Simulation summary

diffusion of the interstitial H along the coincidence interface of tetragonal MoSi2(110) with two sheets of graphene (matched at 4:13 surface cells, rotated by 13.9°, graphene strained by 2.1% and 1.8%) was studied in rev-vdW-DF2 (remark: the same calculation in r2SCAN missed its lab check; an idealized interface), where its point-defect segregation energy from bulk MoSi<sub>2</sub> (negative if exothermic) equals -1.18 eV.
Within RPBE, diffusion of the pair of substitutional Co and a vacancy on Si sites along the (114)[1-10] symmetric tilt grain boundary in C11b MoSi2 (remark: not checked against measurements; may be too low, as the bulk's cell is small) is found to have a point-defect segregation energy from bulk MoSi<sub>2</sub> (negative if exothermic) of -4.97 eV.